DFT results

Compound, Space group, Theory, Result
rhombohedral Sc2InS, "R3m, no. 160", MACE-MPA-0 (machine-learned potential), elastic stiffness constant C44 45.33 GPa; Hill-averaged Poisson ratio 0.265; isotropic aggregate VP 5.000 km/s; shear sound speed (polycrystalline) 2.827 km/s; elastic Debye temperature θD 338.6 K
orthorhombic ordered PbSe0.4S0.4Te0.2, "Immm, no. 71", GAM, ΔEf -0.39 eV/atom